First-principles data

When Ba2ZnV2O8 (P2_1/c) is calculated with r2SCAN meta-GGA, the single-crystal elastic constant C11 is 84.5 GPa, the single-crystal elastic constant C12 is 38.0 GPa, the single-crystal elastic constant C13 is 58.8 GPa, the single-crystal elastic constant C22 is 115 GPa, the single-crystal elastic constant C23 is 55.3 GPa and the single-crystal elastic constant C33 is 104 GPa.
When C13H16N4O3 (P-1) is calculated with r2SCAN+rVV10, the single-crystal elastic constant C45 is 3.7 GPa, the single-crystal elastic constant C46 is 2.8 GPa and the single-crystal elastic constant C56 is -0.1 GPa.
We ran r2SCAN meta-GGA on K2(HCO3)F·H2O (P2_1/m) and found that its single-crystal elastic constant C46 is 1.5 GPa.
We ran r2SCAN meta-GGA on YNb2N4 (Cmcm) and found that its single-crystal elastic constant C44 is 154 GPa, its single-crystal elastic constant C55 is 138 GPa and its single-crystal elastic constant C66 is 188 GPa.
We ran r2SCAN meta-GGA on Rb2TiSi6O15 (Cc) and found that its single-crystal elastic constant C44 is 38.4 GPa, its single-crystal elastic constant C55 is 32.6 GPa, its single-crystal elastic constant C66 is 44.5 GPa, its single-crystal elastic constant C15 is 3.7 GPa, its single-crystal elastic constant C25 is -0.1 GPa and its single-crystal elastic constant C35 is 14.8 GPa.
We ran r2SCAN meta-GGA on V6Ni16Si7 (Fm-3m) and found that its single-crystal elastic constant C11 is 332 GPa, its single-crystal elastic constant C12 is 136 GPa and its single-crystal elastic constant C44 is 112 GPa.
We ran r2SCAN meta-GGA on Co2Ni6Ir (C2/m) and found that its single-crystal elastic constant C11 is 372 GPa, its single-crystal elastic constant C12 is 179 GPa, its single-crystal elastic constant C13 is 127 GPa, its single-crystal elastic constant C22 is 298 GPa, its single-crystal elastic constant C23 is 209 GPa and its single-crystal elastic constant C33 is 356 GPa.
When TlSnF7 (P21/c) is calculated with r2SCAN meta-GGA, the single-crystal elastic constant C11 is 86.0 GPa, the single-crystal elastic constant C12 is 23.2 GPa, the single-crystal elastic constant C13 is 42.7 GPa, the single-crystal elastic constant C22 is 67.0 GPa, the single-crystal elastic constant C23 is 43.1 GPa and the single-crystal elastic constant C33 is 113 GPa.
We ran r2SCAN meta-GGA on Cs2Cu2P6O18·8H2O (P-1) and found that its single-crystal elastic constant C24 is -0.3 GPa, its single-crystal elastic constant C25 is -1.7 GPa, its single-crystal elastic constant C26 is -5.4 GPa, its single-crystal elastic constant C34 is -3.2 GPa, its single-crystal elastic constant C35 is 0.0 GPa and its single-crystal elastic constant C36 is -4.2 GPa.
When Gd3BiO7 (P-1) is calculated with r2SCAN meta-GGA, the single-crystal elastic constant C24 is 1.8 GPa, the single-crystal elastic constant C25 is 0.0 GPa, the single-crystal elastic constant C26 is 8.2 GPa, the single-crystal elastic constant C34 is 7.8 GPa, the single-crystal elastic constant C35 is -9.0 GPa and the single-crystal elastic constant C36 is 6.4 GPa.
When Ni2SnSe3 (P-3m1) is calculated with r2SCAN meta-GGA, the single-crystal elastic constant C11 is 116 GPa, the single-crystal elastic constant C12 is 39.2 GPa, the single-crystal elastic constant C13 is 42.1 GPa, the single-crystal elastic constant C33 is 80.4 GPa, the single-crystal elastic constant C44 is 36.7 GPa and the single-crystal elastic constant C14 is 12.1 GPa.
We ran r2SCAN+rVV10 on HgGeS (P3m1) and found that its single-crystal elastic constant C11 is 64.9 GPa, its single-crystal elastic constant C12 is 18.5 GPa, its single-crystal elastic constant C13 is 13.7 GPa, its single-crystal elastic constant C33 is 27.6 GPa, its single-crystal elastic constant C44 is 2.2 GPa and its single-crystal elastic constant C14 is -3.1 GPa.
When Au2ScO4 (C2/c) is calculated with r2SCAN meta-GGA, the single-crystal elastic constant C46 is -8.0 GPa.
We ran r2SCAN meta-GGA on Ba5Mg4In4 (I4/m) (remark: elastically unstable) and found that its single-crystal elastic constant C11 is 26.2 GPa, its single-crystal elastic constant C12 is 25.7 GPa, its single-crystal elastic constant C13 is 18.8 GPa, its single-crystal elastic constant C33 is 45.4 GPa, its single-crystal elastic constant C44 is 17.4 GPa and its single-crystal elastic constant C66 is 18.2 GPa.
When Cs2Li2PaSe4 (C2/m) is calculated with r2SCAN+rVV10, the single-crystal elastic constant C11 is 61.1 GPa, the single-crystal elastic constant C12 is 14.8 GPa, the single-crystal elastic constant C13 is 20.6 GPa, the single-crystal elastic constant C22 is 63.7 GPa, the single-crystal elastic constant C23 is 19.6 GPa and the single-crystal elastic constant C33 is 49.1 GPa.
We ran r2SCAN meta-GGA on CoRh3As4 (Pm) and found that its single-crystal elastic constant C11 is 269 GPa, its single-crystal elastic constant C12 is 118 GPa, its single-crystal elastic constant C13 is 118 GPa, its single-crystal elastic constant C22 is 245 GPa, its single-crystal elastic constant C23 is 118 GPa and its single-crystal elastic constant C33 is 222 GPa.
We ran r2SCAN+rVV10 on C13H8ClCuN5O (P2_1/m) and found that its single-crystal elastic constant C44 is 15.7 GPa, its single-crystal elastic constant C55 is 8.9 GPa, its single-crystal elastic constant C66 is 8.1 GPa, its single-crystal elastic constant C15 is -0.1 GPa, its single-crystal elastic constant C25 is -8.2 GPa and its single-crystal elastic constant C35 is -4.6 GPa.
When Mg3In2Sn3 (Immm) is calculated with r2SCAN meta-GGA, the single-crystal elastic constant C44 is 6.0 GPa, the single-crystal elastic constant C55 is 7.3 GPa and the single-crystal elastic constant C66 is 20.7 GPa.
When La3Ru4P4 (Immm) is calculated with r2SCAN meta-GGA, the single-crystal elastic constant C44 is 45.3 GPa, the single-crystal elastic constant C55 is 53.3 GPa and the single-crystal elastic constant C66 is 78.4 GPa.
When KTiPSe5 (C2/m) is calculated with r2SCAN+rVV10, the single-crystal elastic constant C11 is 38.9 GPa, the single-crystal elastic constant C12 is 10.1 GPa, the single-crystal elastic constant C13 is 9.4 GPa, the single-crystal elastic constant C22 is 53.9 GPa, the single-crystal elastic constant C23 is 7.1 GPa and the single-crystal elastic constant C33 is 30.2 GPa.
When Sc2NiAu (P4/mmm) is calculated with r2SCAN meta-GGA, the single-crystal elastic constant C11 is 162 GPa, the single-crystal elastic constant C12 is 85.4 GPa, the single-crystal elastic constant C13 is 97.7 GPa, the single-crystal elastic constant C33 is 157 GPa, the single-crystal elastic constant C44 is 45.1 GPa and the single-crystal elastic constant C66 is 42.9 GPa.
When LiSrGe2 (Pnma) is calculated with r2SCAN meta-GGA, the single-crystal elastic constant C11 is 106 GPa, the single-crystal elastic constant C12 is 27.2 GPa, the single-crystal elastic constant C13 is 17.0 GPa, the single-crystal elastic constant C22 is 79.8 GPa, the single-crystal elastic constant C23 is 10.9 GPa and the single-crystal elastic constant C33 is 92.9 GPa.
We ran r2SCAN meta-GGA on VCoRuIr (Pmmm) and found that its single-crystal elastic constant C44 is 221 GPa, its single-crystal elastic constant C55 is 205 GPa and its single-crystal elastic constant C66 is 204 GPa.
When Mg4CuAg2 (R-3m) is calculated with r2SCAN meta-GGA, the single-crystal elastic constant C11 is 103 GPa, the single-crystal elastic constant C12 is 46.2 GPa, the single-crystal elastic constant C13 is 34.3 GPa, the single-crystal elastic constant C33 is 92.6 GPa, the single-crystal elastic constant C44 is 25.0 GPa and the single-crystal elastic constant C14 is -5.3 GPa.
We ran r2SCAN meta-GGA on Mg2ZrTi (P4mm) and found that its single-crystal elastic constant C11 is 146 GPa, its single-crystal elastic constant C12 is 6.7 GPa, its single-crystal elastic constant C13 is 38.1 GPa, its single-crystal elastic constant C33 is 102 GPa, its single-crystal elastic constant C44 is 54.8 GPa and its single-crystal elastic constant C66 is 3.3 GPa.
We ran r2SCAN+U on Sr3ZnNiO6 (R-3c) and found that its single-crystal elastic constant C11 is 227 GPa, its single-crystal elastic constant C12 is 83.3 GPa, its single-crystal elastic constant C13 is 63.2 GPa, its single-crystal elastic constant C33 is 277 GPa, its single-crystal elastic constant C44 is 51.5 GPa and its single-crystal elastic constant C14 is -0.7 GPa.
When Ta5VMo6 (Immm) is calculated with r2SCAN meta-GGA, the single-crystal elastic constant C11 is 334 GPa, the single-crystal elastic constant C12 is 163 GPa, the single-crystal elastic constant C13 is 217 GPa, the single-crystal elastic constant C22 is 391 GPa, the single-crystal elastic constant C23 is 163 GPa and the single-crystal elastic constant C33 is 337 GPa.
When LaCo2Si (Cmcm) is calculated with r2SCAN meta-GGA, the single-crystal elastic constant C44 is 52.3 GPa, the single-crystal elastic constant C55 is 51.7 GPa and the single-crystal elastic constant C66 is 43.7 GPa.
We ran r2SCAN meta-GGA on Cu2P7 (C2/m) and found that its single-crystal elastic constant C11 is 150 GPa, its single-crystal elastic constant C12 is 40.4 GPa, its single-crystal elastic constant C13 is 41.6 GPa, its single-crystal elastic constant C22 is 175 GPa, its single-crystal elastic constant C23 is 22.4 GPa and its single-crystal elastic constant C33 is 176 GPa.
We ran r2SCAN meta-GGA on Sc3CoNi8 (R3m) and found that its single-crystal elastic constant C11 is 275 GPa, its single-crystal elastic constant C12 is 112 GPa, its single-crystal elastic constant C13 is 98.8 GPa, its single-crystal elastic constant C33 is 279 GPa, its single-crystal elastic constant C44 is 68.1 GPa and its single-crystal elastic constant C14 is -15.5 GPa.
When Cu2CdSiTe2S2 (C2) is calculated with r2SCAN meta-GGA, the single-crystal elastic constant C46 is 1.2 GPa.
When Au2In2Se3S (C2) is calculated with r2SCAN+rVV10, the single-crystal elastic constant C44 is 14.9 GPa, the single-crystal elastic constant C55 is 8.4 GPa, the single-crystal elastic constant C66 is 25.7 GPa, the single-crystal elastic constant C15 is -1.0 GPa, the single-crystal elastic constant C25 is 6.9 GPa and the single-crystal elastic constant C35 is 2.1 GPa.